First-principles data

[r2SCAN] monoclinic ordered In0.125Ga0.875As0.375Sb0.625 (Pm, #6), neutral arsenic-site vacancy (site 2 of 3), supercell size: 32 atoms, reference: pure elements: E_form = 2.63 eV
[r2SCAN] Zr5Cu3 (P4/mmm), neutral H interstitial, 32-atom cell, Cu-rich (remark: doubtful: the cells may differ in a second way, such as a distortion that only some of them made, so their differences needn't come from the stated change): E_form = -0.76 eV
[r2SCAN+D3(BJ)] rhombohedral Ga7P6As (R3, #146), neutral gallium-site vacancy (site 2 of 3), supercell size: 28 atoms, reference: pure elements (remark: doubtful: it includes the strain energy of another functional's geometry): E_form = 4.83 eV
[PBEsol] orthorhombic Ta2Rh3Ni3 (Pmmm, #47), neutral tantalum-site vacancy, supercell size: 32 atoms, reference: pure elements: E_form = 4.14 eV
[optB88-vdW] rhombohedral PdAuBi6 (R-3, #148), neutral antisite bismuth on the gold sublattice, supercell size: 32 atoms, reference: pure elements (remark: doubtful: it includes the strain energy of another functional's geometry): E_form = 0.89 eV
[SCAN] trigonal Sc2InAl3N6 (P-3m1, #164), neutral native nitrogen interstitial, supercell size: 48 atoms, reference: pure elements (remark: doubtful: it includes the strain energy of another functional's geometry): E_form = 4.25 eV
[r2SCAN] orthorhombic BaPbTi2O6 (Amm2, #38), neutral oxygen-site vacancy (site 2 of 4), supercell size: 30 atoms, reference: pure elements: E_form = 5.36 eV
[PBEsol] orthorhombic Cd3S2Se (Immm, #71), neutral antisite selenium on the sulfur sublattice, supercell size: 30 atoms, reference: pure elements: E_form = 0.19 eV
[PBEsol] rhombohedral Ba6Ni5O15 (R32, #155), neutral barium-site vacancy (8-fold site), supercell size: 26 atoms, reference: pure elements: E_form = 6.59 eV
[PBEsol] Ta6NbWC8 (Immm), neutral Ta vacancy (site 3 of 3), 32-atom cell, from the pure elements (remark: doubtful): E_form = 4.31 eV
[PBEsol] Ca3YNi8 (Cm), neutral Y-on-Ca antisite (next to 3 Ca, 12 Ni and 1 Y), 36-atom cell, from the pure elements: E_form = -0.79 eV
[r2SCAN+D3(BJ)] orthorhombic Sc3ZnN (Imma, #74), neutral antisite zinc on the nitrogen sublattice, supercell size: 30 atoms, reference: pure elements (remark: doubtful: it includes the strain energy of another functional's geometry): E_form = 8.36 eV
[MACE-MPA-0 (machine-learned potential)] MnPd8 (I4/mmm), neutral C interstitial, 27-atom cell, Mn-rich: E_form = 0.42 eV
[rVV10] trigonal TaWSe2Te2 (P3m1, #156), neutral tantalum-site vacancy (next to 6 Se), supercell size: 36 atoms, reference: pure elements (remark: doubtful: a reported test of magnetic order or of stability may not show what is said of it): E_form = 3.11 eV
[PBEsol] Co3Sn7 (Im-3m), neutral Sn vacancy (4-fold site), 40-atom cell, Co-rich (remark: doubtful): E_form = 1.09 eV
[optB88-vdW] monoclinic Rb2PdHg2Cl8 (C2/m, #12), neutral antisite palladium on the mercury sublattice, supercell size: 26 atoms, reference: pure elements: E_form = 1.13 eV